## intermetallic Sc6Ir5Pt (Cmmm), neutral vacant scandium site (next to 7 Ir, 1 Pt and 6 Sc), 36-atom cell, μi = μi(pure element)
DFT-PBEsol results
remark: doubtful
formation energy: 3.82 eV

## orthorhombic ruthenium diboride, (100) face, 5.7-Å-thick slab
GAM results
vacuum work function: 4.93 eV

## intermetallic TaNbRu3Co3 (P-4m2)
DFT (r2SCAN) results
electronic density of states near the Fermi level (within about 0.4 eV): 1.041 states/eV per atom

## orthorhombic copper germanium selenide, (010) face, 5.8-Å-thick slab
r²SCAN+D3(BJ) results
remark: doubtful: it includes the strain energy of another functional's geometry
surface energy σ: 0.50 J/m²